Task: estimate the HSE06 ΔSCF on r²SCAN+rVV10 geometries result for a surface N atom (bonded to 2 Si, and to Si of the adsorbate; 0.2 Å below the adsorbate-free surface's top heavy atom) beside reacted SiH2Cl2 (split into ClH2Si (on N and Si) and Cl (on Si)) on clean β-Si3N4(0001) slab (coverage = 0.67/nm2) (remark: its lab check passed, but had no case like this; the surface is metastable, as it has a lower form; other products may be lower).
Answer: N 1s binding energy (referenced to the vacuum level of the adsorbate-free surface, calibrated to one measured line) 403.64 eV and N 1s binding energy shift relative to the substrate peak 0.98 eV

Q: What does r²SCAN ΔSCF on r²SCAN+rVV10 geometries give for an N atom (in C4H12N2Sn, which has no bond to the surface; bonded to 2 C and Sn; one of 2 alike) of reacted Sn(NMe2)4 (split into C7H21N3Sn (with CH3 from the slab, with no bond to the surface) and C2H6N (on Si)) on CH3-functionalized α-cristobalite SiO2(101) with 4.9 Si–CH3 sites/nm² (coverage = 0.61/nm2) (remark: its lab check passed, but had no case like this; other products may be lower)?
A: The N 1s binding energy (referenced to the vacuum level of the adsorbate-free surface, calibrated to one measured line) is 402.00 eV.